Computed values

crystal	space group	method	calculated E_g [eV]	experiment
monoclinic Cu8Ge8O7N8S	Cm, No. 8	r²SCANh	2.1	-
cubic calcium metaniobate	Pm-3, No. 200	HSE06 hybrid DFT	3.2	-
CaZrGeO5	P-1	HSEsol	5.7	-
trigonal zirconium diselenide	P-3m1, No. 164	HSE06 with spin-orbit coupling	0.6	optical gap = 1.2 eV (C6 (CdI2 type), 298 K)
trigonal Zn2MgAs2	P-3m1, No. 164	HSE06 hybrid DFT	0.7	-
monoclinic rubidium hydrogen sulfide	P2_1/m, No. 11	r²SCAN+rVV10	3.6	-
BaBiO(BO3)	Pnma	HSE06 hybrid DFT	5.0	-
hexagonal GaMg15	P-6m2, No. 187	r2SCAN meta-GGA	0.0	-